Calculated properties

## c-Si, defect pair of a substitutional Zn dopant and a substitutional C dopant, charge -1, spin 1/2, about Cs symmetry, nucleus: Si with 4 Si at 2.36 to 2.38 Å, 2.37 Å from the atom with the most spin, mean of 2 alike
HSE06 hybrid DFT results
N↑ − N↓ in the atom's Voronoi cell: 0.049 electrons
integrated s spin density inside the atomic PAW sphere: 0.003 electrons
integrated p spin density inside the atomic PAW sphere: 0.017 electrons
integrated d spin density inside the atomic PAW sphere: 0.003 electrons